When PtAgKF₆ (space group P312, no. 149) (+1% biaxial strain in the (0001) plane) is calculated with PET-OMat-S (machine-learned potential), the cell volume per atom is 19 Å3/atom.